First-principles data

Calculations on H$_{2}$SO$_{4}$-assisted hydrolysis of the Si–N bond in the silicon nitride cluster model Si(NHSiH$_{3}$)$_{2}$F-NHSiH$_{3}$ in aqueous solution (3 extra explicit H2O, [preassociated etchant] = 1 M, associative mechanism) with ωB97M-V/SMD//B3LYP-D4 (remark: this method missed its lab check; the change with temperature is unreliable; another of the molecules may react from a side branch more easily; ωB97M-V's Si-N barriers are far below those from measured etch rates) yield a Δ‡G at 80 °C (greatest increase from the reactants or any preceding local minimum, counting those off the path) of 44.8 kJ/mol, a log10 of the Eyring rate constant per bond (s⁻¹) at 80 °C and 1 M preassociated etchant of 6.2, a Δ‡G at 160 °C (greatest increase from the reactants or any preceding local minimum, counting those off the path) of 61.1 kJ/mol and a log10 of the Eyring rate constant per bond (s⁻¹) at 160 °C and 1 M preassociated etchant of 5.6.

With ωB97M-V/SMD//B3LYP-D4, we obtain for the rupture of the Si–N linkage of SiF$_{3}$–NHSiF$_{3}$ (a molecular model of silicon nitride) on reaction with the F⁻ ion in water (3 extra explicit H2O, [etchant] = 1 M, associative pathway) (remark: this method missed its lab check; the change with temperature is unreliable; ωB97M-V's Si-N barriers are far below those from measured etch rates) an activation free energy at 80 °C (largest rise from the reactants or any earlier minimum) of 60.1 kJ/mol and a base-10 logarithm of the per-bond Eyring rate in s⁻¹ at 80 °C and an etchant concentration of 1 mol L⁻¹ of 4.0.

Calculations on the cleavage of the Sc–N bond by aqueous OH⁻ in the Sc(OH)F(H$_{2}$O)-NHSc(OH)$_{2}$(H$_{2}$O) cluster model of ScN (extra explicit H2O: 3, etchant: 1 mol/L, reaction type: hydrolysis) with ωB97M-V/SMD//B3LYP-D4 (remark: this method missed its lab check; the change with temperature is unreliable; the metal has fewer neighbors than in many solids, so may react far more easily than its film; the metal may hold too few waters; ωB97M-V's barriers on metals are below measured ones; forms with a further bridge, which can be much lower, were left out) yield an activation free energy at 80 °C (largest rise from the reactants or any earlier minimum) of 43.1 kJ/mol and a base-10 logarithm of the per-bond Eyring rate in s⁻¹ at 80 °C and an etchant concentration of 1 mol L⁻¹ of 6.5.

Calculations on the aqueous oxidation of the Ge-H bond of GeH$_{2}$(SiH$_{3}$)-H (a SiGe cluster model) by peracetic acid with HF (+3 explicit H2O, [preassociated etchant] = 1 M, one-step oxidation) with ωB97M-V/SMD//B3LYP-D4 (remark: this method missed its lab check; the change with temperature is unreliable; B3LYP-D4 and ωB97M-V disagree, so the saddle may be misplaced; probably too high, as this functional overestimates saddles with a long O-O bond; ωB97M-V's barriers for Ge and SiGe are far above those from measured etch rates) yield an activation free energy at 80 °C (largest rise from the reactants or any earlier minimum) of 138.7 kJ/mol and a log10 of the Eyring rate constant per bond (s⁻¹) at 80 °C and 1 M preassociated etchant of -7.6.

Calculations on the aqueous cleavage of the Ge-Ge bond of GeH2-Ge on an edge of a ten-atom cage cut from germanium and capped with H, as on a (100) face (a cluster model of germanium) by HF2⁻ (microsolvated by 3 additional H2O, c(etchant) = 1 mol/L, direct path without an adduct) with ωB97M-V/SMD//B3LYP-D4 (remark: this method missed its lab check; the change with temperature is unreliable; rough, as its top isn't a saddle; ωB97M-V's barriers for Ge and SiGe are far above those from measured etch rates) yield an activation free energy at 80 °C (largest rise from the reactants or any earlier minimum) of 149.1 kJ/mol and a base-10 logarithm of the per-bond Eyring rate in s⁻¹ at 80 °C and an etchant concentration of 1 mol L⁻¹ of -9.2.

Calculations on the aqueous cleavage of the Si-O bond of Si(CH3)(OH)2-OSiH3 (a cluster model of a low-k organosilicate) by H3PO4 (1 further explicit water, etchant at 1 mol/L, associative path) with ωB97M-V/SMD//B3LYP-D4 (remark: this method missed its lab check; the change with temperature is unreliable) yield an activation free energy at 80 °C (largest rise from the reactants or any earlier minimum) of 100.7 kJ/mol, a base-10 logarithm of the per-bond Eyring rate in s⁻¹ at 80 °C and an etchant concentration of 1 mol L⁻¹ of -2.0, an activation free energy at 160 °C (largest rise from the reactants or any earlier minimum) of 115.5 kJ/mol and a base-10 logarithm of the per-bond Eyring rate in s⁻¹ at 160 °C and an etchant concentration of 1 mol L⁻¹ of -1.0.

Calculations on the aqueous-phase peracetic acid oxidation of the Si-Ge bond in a Si(OH)$_{2}$F-GeH$_{3}$ cluster representing SiGe (explicit solvation by 3 extra waters, 1 molar etchant, oxidation in more than one elementary step) with ωB97M-V/SMD//B3LYP-D4 (remark: this method missed its lab check; the change with temperature is unreliable; ωB97M-V's barriers for Ge and SiGe are far above those from measured etch rates) yield an activation free energy at 80 °C (largest rise from the reactants or any earlier minimum) of 79.9 kJ/mol and a base-10 logarithm of the per-bond Eyring rate in s⁻¹ at 80 °C and an etchant concentration of 1 mol L⁻¹ of 1.0.

Calculations on the cleavage of the Sn–O bond by aqueous HF$_{2}$⁻ in the Sn(OH)$_{2}$F-OSn(OH)$_{3}$ cluster model of SnO$_{2}$ (pathway with the entering group first bound to the metal, at 1 M etchant with 3 more explicit waters) with ωB97M-V/SMD//B3LYP-D4 (remark: this method missed its lab check; the change with temperature is unreliable; the metal has fewer neighbors than in many solids, so may react far more easily than its film; the metal may hold too few waters; ωB97M-V's barriers on metals are below measured ones; forms with a further bridge, which can be much lower, were left out) yield an activation free energy at 80 °C (largest rise from the reactants or any earlier minimum) of 77.7 kJ/mol and a base-10 logarithm of the per-bond Eyring rate in s⁻¹ at 80 °C and an etchant concentration of 1 mol L⁻¹ of 1.4.

Calculations on the aqueous-phase HF attack that cleaves the Zr–O bond of the Zr-silicate model cluster ZrF$_{3}$-OSi(OH)$_{3}$ (pathway with the entering group first bound to the metal, at 1 M etchant with 3 more explicit waters) with ωB97M-V/SMD//B3LYP-D4 (remark: this method missed its lab check; the change with temperature is unreliable; the metal has fewer neighbors than in many solids, so may react far more easily than its film; the metal may hold too few waters; ωB97M-V's barriers on metals are below measured ones; forms with a further bridge, which can be much lower, were left out) yield an activation free energy at 80 °C (largest rise from the reactants or any earlier minimum) of 31.0 kJ/mol and a base-10 logarithm of the per-bond Eyring rate in s⁻¹ at 80 °C and an etchant concentration of 1 mol L⁻¹ of 8.3.

Calculations on the aqueous cleavage of the Si-N bond of Si(SiH3)(NH2)2-NHSiH3 (a cluster model of silicon-rich nitride) by water (helped by H3PO4) (3 extra explicit H2O, [etchant] = 1 M, associative pathway) with ωB97M-V/SMD//B3LYP-D4 (remark: this method missed its lab check; the change with temperature is unreliable; probably overstates the barrier, as another protonated group would leave first; another of the molecules may react from a side branch more easily; ωB97M-V's Si-N barriers are far below those from measured etch rates) yield an activation free energy at 80 °C (largest rise from the reactants or any earlier minimum) of 48.3 kJ/mol, a base-10 logarithm of the per-bond Eyring rate in s⁻¹ at 80 °C and an etchant concentration of 1 mol L⁻¹ of 5.7, an activation free energy at 160 °C (largest rise from the reactants or any earlier minimum) of 52.9 kJ/mol and a base-10 logarithm of the per-bond Eyring rate in s⁻¹ at 160 °C and an etchant concentration of 1 mol L⁻¹ of 6.6.

With ωB97M-V/SMD//B3LYP-D4, we obtain for the HF-mediated cleavage, with HCl, of the Si–O bond in the SiO_xN_y cluster Si(NH$_{2}$)$_{3}$–OSiH$_{3}$ in aqueous solution (3 extra explicit H2O, [preassociated etchant] = 1 M, associative mechanism) (remark: this method missed its lab check; the change with temperature is unreliable; probably overstates the barrier, as another protonated group would leave first) a Δ‡G at 80 °C (greatest increase from the reactants or any preceding local minimum, counting those off the path) of 103.3 kJ/mol and a log10 of the Eyring rate constant per bond (s⁻¹) at 80 °C and 1 M preassociated etchant of -2.4.

Calculations on H$_{3}$PO$_{4}$-assisted hydrolysis of the Si–N bond in the silicon nitride cluster model Si(OH)$_{3}$-NHSi(NH$_{2}$)$_{3}$ in aqueous solution (3 extra explicit H2O, [etchant] = 1 M, associative pathway) with ωB97M-V/SMD//B3LYP-D4 (remark: this method missed its lab check; the change with temperature is unreliable; ωB97M-V's Si-N barriers are far below those from measured etch rates) yield an activation free energy at 80 °C (largest rise from the reactants or any earlier minimum) of 66.5 kJ/mol, a base-10 logarithm of the per-bond Eyring rate in s⁻¹ at 80 °C and an etchant concentration of 1 mol L⁻¹ of 3.0, an activation free energy at 160 °C (largest rise from the reactants or any earlier minimum) of 70.8 kJ/mol and a base-10 logarithm of the per-bond Eyring rate in s⁻¹ at 160 °C and an etchant concentration of 1 mol L⁻¹ of 4.4.

With ωB97M-V/SMD//B3LYP-D4, we obtain for the reaction SiF$_{3}$-OHf(OH)$_{3}$ + H2O (aqueous Si–O cleavage, Hf silicate cluster model) (3 additional explicit water molecules, pure water, associative mechanism) (remark: this method missed its lab check; the change with temperature is unreliable; the metal has fewer neighbors than in many solids, so may react far more easily than its film; the metal may hold too few waters; forms with a further bridge, which can be much lower, were left out) an activation free energy at 80 °C (largest rise from the reactants or any earlier minimum) of 46.2 kJ/mol, a lg(k/s⁻¹) per bond from Eyring theory in pure H2O at 80 °C of 6.0, an activation free energy at 160 °C (largest rise from the reactants or any earlier minimum) of 47.7 kJ/mol and a lg(k/s⁻¹) per bond from Eyring theory in pure H2O at 160 °C of 7.2.

With ωB97M-V/SMD//B3LYP-D4, we obtain for the aqueous cleavage of the Si-N bond of Si(OSiH3)(NH2)2-NHSiH3 (a cluster model of silicon oxynitride) by HO2⁻ (keeping its O-O bond) (3 further explicit waters, etchant at 1 mol/L, associative path) (remark: this method missed its lab check; the change with temperature is unreliable; ωB97M-V's Si-N barriers are far below those from measured etch rates) an activation free energy at 80 °C (largest rise from the reactants or any earlier minimum) of 57.2 kJ/mol and a base-10 logarithm of the per-bond Eyring rate in s⁻¹ at 80 °C and an etchant concentration of 1 mol L⁻¹ of 4.4.

With ωB97M-V/SMD//B3LYP-D4, we obtain for the aqueous cleavage of the Ga-O bond of [Ga(OH)3-OSi(OH)3]⁻ (a cluster model of a silicate of Ga) by OH⁻ (3 further explicit waters, etchant at 1 mol/L, hydrolysis) (remark: this method missed its lab check; the change with temperature is unreliable; continuum solvation is poor at so high a charge; the metal has fewer neighbors than in many solids, so may react far more easily than its film; the metal may hold too few waters; ωB97M-V's barriers on metals are below measured ones; forms with a further bridge, which can be much lower, were left out) an activation free energy at 80 °C (largest rise from the reactants or any earlier minimum) of 36.6 kJ/mol and a base-10 logarithm of the per-bond Eyring rate in s⁻¹ at 80 °C and an etchant concentration of 1 mol L⁻¹ of 7.4.

With ωB97M-V/SMD//B3LYP-D4, we obtain for the aqueous-phase reaction of H2O with Ge(GeH$_{3}$)(OH)F-GeH$_{3}$ (Ge cluster model) that breaks the Ge-Ge bond (3 additional explicit water molecules, pure water, associative mechanism) (remark: this method missed its lab check; the change with temperature is unreliable; ωB97M-V's barriers for Ge and SiGe are far above those from measured etch rates) an activation free energy at 80 °C (largest rise from the reactants or any earlier minimum) of 147.8 kJ/mol, a lg(k/s⁻¹) per bond from Eyring theory in pure H2O at 80 °C of -9.0, an activation free energy at 160 °C (largest rise from the reactants or any earlier minimum) of 162.2 kJ/mol and a lg(k/s⁻¹) per bond from Eyring theory in pure H2O at 160 °C of -6.6.

Calculations on the aqueous oxidation of the Si-H bond of Si(OSiH3)2(SiH3)-H (a cluster model of silicon's native oxide) by H2O2 with HCl (3 further explicit waters, etchant at 1 mol/L, its parts already together, one-step oxidation) with ωB97M-V/SMD//B3LYP-D4 (remark: this method missed its lab check; the change with temperature is unreliable) yield an activation free energy at 80 °C (largest rise from the reactants or any earlier minimum) of 137.0 kJ/mol and a log10 of the Eyring rate constant per bond (s⁻¹) at 80 °C and 1 M preassociated etchant of -7.4.

Calculations on Si–Si bond breaking by HF attack on SiH$_{2}$(SiH$_{3}$)-SiH$_{3}$ in water (cluster model for Si) (microsolvated by 4 additional H2O, c(etchant) = 1 mol/L, direct path without an adduct) with ωB97M-V/SMD//B3LYP-D4 (remark: this method missed its lab check; the change with temperature is unreliable) yield an activation free energy at 80 °C (largest rise from the reactants or any earlier minimum) of 116.3 kJ/mol and a base-10 logarithm of the per-bond Eyring rate in s⁻¹ at 80 °C and an etchant concentration of 1 mol L⁻¹ of -4.3.

Calculations on neutral Si–O bond hydrolysis in Si(OH)F$_{2}$–OSiH$_{3}$ (SiO$_{2}$ cluster model) in water (2 additional explicit water molecules, pure water, associative mechanism) with ωB97M-V/SMD//B3LYP-D4 (remark: this method missed its lab check; the change with temperature is unreliable) yield an activation free energy at 80 °C (largest rise from the reactants or any earlier minimum) of 61.8 kJ/mol, a lg(k/s⁻¹) per bond from Eyring theory in pure H2O at 80 °C of 3.7, an activation free energy at 160 °C (largest rise from the reactants or any earlier minimum) of 75.1 kJ/mol and a lg(k/s⁻¹) per bond from Eyring theory in pure H2O at 160 °C of 3.9.

With ωB97M-V/SMD//B3LYP-D4, we obtain for Ge–Si oxidation by HO$_{2}$⁻(aq) in SiGe modeled as the Ge(OH)$_{3}$-SiH$_{3}$ cluster (explicit solvation by 3 extra waters, 1 molar etchant, oxidation in more than one elementary step) (remark: this method missed its lab check; the change with temperature is unreliable; ωB97M-V's barriers for Ge and SiGe are far above those from measured etch rates) a Δ‡G at 80 °C (greatest increase from the reactants or any preceding local minimum, counting those off the path) of 78.8 kJ/mol.

With ωB97M-V/SMD//B3LYP-D4, we obtain for the aqueous cleavage of the Si-O bond of Si(OSiH3)F2-OSiH3 (a cluster model of SiO2) by water (no further explicit waters, etchant at 1 mol/L, direct path with no adduct) (remark: this method missed its lab check; the change with temperature is unreliable) an activation free energy at 80 °C (largest rise from the reactants or any earlier minimum) of 132.4 kJ/mol, a lg(k/s⁻¹) per bond from Eyring theory in pure H2O at 80 °C of -6.7, an activation free energy at 160 °C (largest rise from the reactants or any earlier minimum) of 141.4 kJ/mol and a lg(k/s⁻¹) per bond from Eyring theory in pure H2O at 160 °C of -4.1.

Calculations on acidic B–O hydrolysis by H$_{3}$O⁺(aq) in borosilicate glass modeled as the B(OH)$_{2}$–OSi(OH)$_{3}$ cluster (6 extra explicit H2O, [etchant] = 1 M, associative pathway) with ωB97M-V/SMD//B3LYP-D4 (remark: this method missed its lab check; the change with temperature is unreliable; probably too high, as the hydronium must stay beside the bond) yield an activation free energy at 80 °C (largest rise from the reactants or any earlier minimum) of 64.9 kJ/mol, a base-10 logarithm of the per-bond Eyring rate in s⁻¹ at 80 °C and an etchant concentration of 1 mol L⁻¹ of 3.3, an activation free energy at 160 °C (largest rise from the reactants or any earlier minimum) of 82.1 kJ/mol and a base-10 logarithm of the per-bond Eyring rate in s⁻¹ at 160 °C and an etchant concentration of 1 mol L⁻¹ of 3.1.

With ωB97M-V/SMD//B3LYP-D4, we obtain for the aqueous cleavage of the Si-Si bond of SiH(SiH3)2-SiH3 (a cluster model of silicon) by F⁻ (2 further explicit waters, etchant at 1 mol/L, associative path) (remark: this method missed its lab check; the change with temperature is unreliable) an activation free energy at 80 °C (largest rise from the reactants or any earlier minimum) of 103.1 kJ/mol and a base-10 logarithm of the per-bond Eyring rate in s⁻¹ at 80 °C and an etchant concentration of 1 mol L⁻¹ of -2.4.

With ωB97M-V/SMD//B3LYP-D4, we obtain for the reaction in which OH⁻ cleaves the Zr–N bond of Zr(OH)$_{3}$-NHZr(OH)$_{3}$, a model fragment of an oxidised zirconium nitride surface, in an aqueous medium (extra explicit H2O: 3, etchant: 1 mol/L, reaction type: hydrolysis) (remark: this method missed its lab check; the change with temperature is unreliable; the metal has fewer neighbors than in many solids, so may react far more easily than its film; the metal may hold too few waters; ωB97M-V's barriers on metals are below measured ones; forms with a further bridge, which can be much lower, were left out) an activation free energy at 80 °C (largest rise from the reactants or any earlier minimum) of 59.4 kJ/mol and a base-10 logarithm of the per-bond Eyring rate in s⁻¹ at 80 °C and an etchant concentration of 1 mol L⁻¹ of 4.1.

With ωB97M-V/SMD//B3LYP-D4, we obtain for the aqueous cleavage of the Si-O bond of Si(CH=CH2)(CH3)2-OSiH3 (a cluster model of a silylated oxide or low-k film) by acid hydrolysis with H3O⁺ (microsolvated by 3 additional H2O, c(etchant) = 1 mol/L, direct path without an adduct) (remark: this method missed its lab check; the change with temperature is unreliable; probably too high, as the hydronium must stay beside the bond) an activation free energy at 80 °C (largest rise from the reactants or any earlier minimum) of 99.9 kJ/mol, a base-10 logarithm of the per-bond Eyring rate in s⁻¹ at 80 °C and an etchant concentration of 1 mol L⁻¹ of -1.9, an activation free energy at 160 °C (largest rise from the reactants or any earlier minimum) of 112.2 kJ/mol and a base-10 logarithm of the per-bond Eyring rate in s⁻¹ at 160 °C and an etchant concentration of 1 mol L⁻¹ of -0.6.

Calculations on the Si-Si bond of Si(OH)-Si at a corner of an H-terminated ten-atom silicon cluster (a (111) surface model), oxidized by H$_{2}$O$_{2}$ in the presence of HF in water (3 extra explicit H2O, preassociated etchant at 1 mol/L, multistep oxidation) with ωB97M-V/SMD//B3LYP-D4 (remark: this method missed its lab check; the change with temperature is unreliable) yield an activation free energy at 80 °C (largest rise from the reactants or any earlier minimum) of 112.8 kJ/mol and a log10 of the Eyring rate constant per bond (s⁻¹) at 80 °C and 1 M preassociated etchant of -3.8.

With ωB97M-V/SMD//B3LYP-D4, we obtain for the breaking of the Si-N bond in a cluster model of SiCN, SiF$_{3}$-NHSi(CH$_{3}$)$_{3}$, on reaction with F⁻ in the aqueous phase (3 extra explicit H2O, [etchant] = 1 M, associative pathway) (remark: this method missed its lab check; the change with temperature is unreliable; ωB97M-V's Si-N barriers are far below those from measured etch rates) an activation free energy at 80 °C (largest rise from the reactants or any earlier minimum) of 47.9 kJ/mol and a base-10 logarithm of the per-bond Eyring rate in s⁻¹ at 80 °C and an etchant concentration of 1 mol L⁻¹ of 5.8.

With ωB97M-V/SMD//B3LYP-D4, we obtain for the aqueous cleavage of the Si-O bond of Si(OH)3-OB(OH)3⁻ (a cluster model of borosilicate glass) by HF with H3PO4 (3 extra explicit H2O, [preassociated etchant] = 1 M, associative mechanism) (remark: this method missed its lab check; the change with temperature is unreliable) an activation free energy at 80 °C (largest rise from the reactants or any earlier minimum) of 55.0 kJ/mol, a log10 of the Eyring rate constant per bond (s⁻¹) at 80 °C and 1 M preassociated etchant of 4.7, an activation free energy at 160 °C (largest rise from the reactants or any earlier minimum) of 56.7 kJ/mol and a log10 of the Eyring rate constant per bond (s⁻¹) at 160 °C and 1 M preassociated etchant of 6.1.

Calculations on aqueous-phase In–N bond scission by HF + H$_{3}$O⁺ in the InN model cluster In(OH)F(H$_{2}$O)-NHIn(OH)$_{2}$(H$_{2}$O) (microsolvated by 3 additional H2O, c(preassociated etchant) = 1 mol/L, entering ligand first adds to the metal center) with ωB97M-V/SMD//B3LYP-D4 (remark: this method missed its lab check; the change with temperature is unreliable; the metal has fewer neighbors than in many solids, so may react far more easily than its film; the metal may hold too few waters; ωB97M-V's barriers on metals are below measured ones; forms with a further bridge, which can be much lower, were left out) yield an activation free energy at 80 °C (largest rise from the reactants or any earlier minimum) of 71.8 kJ/mol and a log10 of the Eyring rate constant per bond (s⁻¹) at 80 °C and 1 M preassociated etchant of 2.2.

Calculations on Si–Si scission by NH$_{2}$O⁻(aq) at Si(OH)$_{2}$-Si in a Si(100) cluster model (edge site, H-terminated Si10 cage) (3 extra explicit H2O, [etchant] = 1 M, associative pathway) with ωB97M-V/SMD//B3LYP-D4 (remark: this method missed its lab check; the change with temperature is unreliable) yield an activation free energy at 80 °C (largest rise from the reactants or any earlier minimum) of 45.2 kJ/mol and a base-10 logarithm of the per-bond Eyring rate in s⁻¹ at 80 °C and an etchant concentration of 1 mol L⁻¹ of 6.2.

With ωB97M-V/SMD//B3LYP-D4, we obtain for the aqueous cleavage of the Si-O bond of Si(OH)2-O in the ring Si(OH)2O(SiH2O)3 (a cluster model of SiO2) by H2PO4⁻ (3 further explicit waters, etchant at 1 mol/L, associative path) (remark: this method missed its lab check; the change with temperature is unreliable) an activation free energy at 80 °C (largest rise from the reactants or any earlier minimum) of 81.0 kJ/mol, a base-10 logarithm of the per-bond Eyring rate in s⁻¹ at 80 °C and an etchant concentration of 1 mol L⁻¹ of 0.9, an activation free energy at 160 °C (largest rise from the reactants or any earlier minimum) of 99.1 kJ/mol and a base-10 logarithm of the per-bond Eyring rate in s⁻¹ at 160 °C and an etchant concentration of 1 mol L⁻¹ of 1.0.

Calculations on the aqueous cleavage of the Si-Br bond of Si(SiH3)3-Br (a cluster model of silicon after a halogen's etch) by F⁻ (2 further explicit waters, etchant at 1 mol/L, associative path) with ωB97M-V/SMD//B3LYP-D4 (remark: this method missed its lab check; the change with temperature is unreliable; rough, as its top isn't a saddle) yield an activation free energy at 80 °C (largest rise from the reactants or any earlier minimum) of 34.7 kJ/mol and a base-10 logarithm of the per-bond Eyring rate in s⁻¹ at 80 °C and an etchant concentration of 1 mol L⁻¹ of 7.7.